First-principles data

Formula, Case, Theory, Remark, Result
a-InGaZnO4 terminated by OH at an areal density of 6.9 nm⁻², "band of the W-O stretch of OH bonded to Ga and W (mixed with the bend of OH bonded to Ga and In; one mode per cell) at the reacting site before the step O-H* + O-WF5* → (O)2WF4* + HF (earlier: WF6 binds at O-H and loses F as HF), cell covering 1.2 square nanometres", rev-vdW-DF2, "one small patch, and a learned potential made the glass", mean length of the bonds involved in the stretch 2.069 Å
(101) surface of α-cristobalite SiO2 with 4.9 Q³ silanols/nm², "band of the antisymmetric Hf-Cl stretch of Cl bonded to Hf (one mode per cell) at the reacting site before the step O-HfCl3* + MeOH → O-HfCl2(OMe)* + HCl (earlier: HfCl4 binds at O-H and loses Cl as HCl), cell covering 1.6 square nanometres", r2SCAN+rVV10, -, mean length of the bonds involved in the stretch 2.367 Å; axial component of the bond's Cartesian interatomic force constant 12.0 eV/Å²
hydroxylated m-HfO2(-111) with 2.3 terminal and 2.3 bridging OH groups per nm², "band of the antisymmetric Hf-O stretch of O bonded to two Hf (mixed with the bend of OH bonded to two Hf; one mode per cell) at the reacting site after the step O-H* + HfCp2Cl2 → O-Hf(C5H5)2Cl* + HCl, cell covering 1.3 square nanometres", rev-vdW-DF2, the product may have lower forms, mean length of the bonds involved in the stretch 1.970 Å
bare Rh(111), "band of the Al-C stretch of CH3 bonded to Al (mixed with the rock of CH3 bonded to Al; one mode per cell) at the reacting site before the step Cl* + AlMe2* → AlMe2Cl (earlier: AlMe2Cl monomer dissociates at its bond to Cl), 1.0 nm² cell", r2SCAN+rVV10, -, mean length of the bonds involved in the stretch 1.946 Å; axial component of the bond's Cartesian interatomic force constant 11.9 eV/Å²; band composition (share of the assigned motion) 47 %